{"formula": "URb2Br6", "sg": "Fm-3m, #225", "xc": "r²SCAN+U", "formation energy [eV per atom]": -1.85}
{"formula": "Zr2UNa2Se6", "sg": "C2/m, #12", "xc": "r²SCAN+rVV10", "mean Bader basin volume (Na) [Å³]": 9.3, "mean Bader basin volume (U) [Å³]": 21.2, "mean Bader basin volume (Zr) [Å³]": 14.2, "mean Bader basin volume (Se) [Å³]": 35.0}
{"formula": "Pd2Ni6LaCaB2", "sg": "P6/mmm, #191", "xc": "r2SCAN", "bulk modulus [GPa]": 150}
{"formula": "Au2PtPd2Mn2", "sg": "C2/m, #12", "xc": "r2SCAN", "resistivity times mean free path along worst axis [×10⁻¹⁶ Ω m²]": 26.5}
{"formula": "CaGeN2", "sg": "Pna21, #33", "xc": "r2SCAN", "hydrostatic bulk modulus [GPa]": 80.4}
{"formula": "Pt5LaSi2", "sg": "Immm, #71", "xc": "r2SCAN", "electrons per atom (filled shells, Si 3p)": 2.8, "band centre from the Fermi level (filled shells, Si 3p) [eV]": -5.10}
{"formula": "WLa2BaO7", "sg": "P21/c, #14", "xc": "r2SCAN", "bulk over shear modulus": 1.95, "longitudinal sound speed [km/s]": 4.90, "transverse sound speed [km/s]": 2.71, "mean sound speed [km/s]": 3.02, "Debye temperature [K]": 367, "minimum lattice thermal conductivity [W/(m K)]": 0.96}
{"formula": "Nb4Ta5Ti", "sg": "C2/m, #12", "xc": "r2SCAN", "plasma frequency [eV]": 5.55, "rms Fermi velocity [×10⁵ m/s]": 3.83, "resistivity times mean free path [×10⁻¹⁶ Ω m²]": 6.76, "lowest plasma frequency [eV]": 5.29, "highest plasma frequency [eV]": 5.70, "resistivity times mean free path along best axis [×10⁻¹⁶ Ω m²]": 6.38}
{"formula": "Ba2IrAgN", "sg": "P4/mmm", "xc": "r²SCAN+rVV10", "resistivity times mean free path along worst axis [×10⁻¹⁶ Ω m²]": 27.2}
{"formula": "ZnK2CsH5", "sg": "I4/mcm, #140", "xc": "r2SCAN", "field gradient Vzz (Cs) [×10²¹ V/m²]": -5.48, "field gradient's asymmetry (Cs)": 0.00, "quadrupole coupling size (Cs) [MHz]": 0.455, "highest NQR line (Cs) [MHz]": 0.097, "field gradient Vzz (K) [×10²¹ V/m²]": -1.46, "field gradient's asymmetry (K)": 0.22}
{"formula": "CaRh6Ge3Si", "sg": "P-6m2", "xc": "r2SCAN", "reflectance (450 nm) [%]": 49, "reflectance (550 nm) [%]": 54, "reflectance (633 nm) [%]": 55, "reflectance (650 nm) [%]": 55}
{"formula": "YCd2", "sg": "P6/mmm", "xc": "r2SCAN", "theoretical band gap [eV]": 0.00}
{"formula": "Co2Y3La2", "sg": "C2/m, #12", "xc": "r2SCAN", "states at the Fermi level per eV per atom of its element (La 5d)": 0.97, "states at the Fermi level per eV per atom of its element (La 4f)": 0.075, "states at the Fermi level per eV per atom of its element (Y 4d)": 0.70, "states at the Fermi level per eV per atom of its element (Co 3d)": 0.35}
{"formula": "PtNi2Ti", "sg": "Cmcm, #63", "xc": "r2SCAN", "plasma frequency [eV]": 2.21, "rms Fermi velocity [×10⁵ m/s]": 2.88, "resistivity times mean free path [×10⁻¹⁶ Ω m²]": 40.9, "lowest plasma frequency [eV]": 1.88, "highest plasma frequency [eV]": 2.52, "resistivity times mean free path along best axis [×10⁻¹⁶ Ω m²]": 23.0}
{"formula": "MnCsHP3O10", "sg": "C2, #5", "xc": "HSE06", "sizes of the largest moments within atomic spheres (Mn) [μB]": 3.35}
{"formula": "IrPtO4", "sg": "P2/m, #10", "xc": "r2SCAN", "mean Bader basin volume (Pt) [Å³]": 12.4, "mean Bader basin volume (Ir) [Å³]": 12.1, "mean Bader basin volume (O) [Å³]": 10.0}